DFT results

Pb2SnBr6 (space group #166) / DD-RSH-CAM / calculated max. energy gap near EF 3.403 eV / calculated HOMO-LUMO gap 3.403 eV
ScPS4, Ti(Sc) in a sheet, 1-in-6 replacement / r²SCAN+rVV10 (remark: doubtful) / calculated max. energy gap near EF 1.218 eV